We ran MACE-MPA-0 (machine-learned potential) on orthorhombic ScBiO2S (Cmcm) (remark: doubtful: the cell and its end members may not have kept one structure) and found that its enthalpy of mixing ΔH_mix from the I4/mmm end members Bi2O2S and Sc2O2S is 33.29 meV per atom.